Simulation summary

Formula, Symmetry, System, Functional, Result
LiAlS2 (lithium aluminum disulfide), P3m1, (11-20) slab, r2SCAN+rVV10, ionization energy 5.63 eV
Cl2NbS2, P-1, -, HSE06, calculated least direct gap 2.55 eV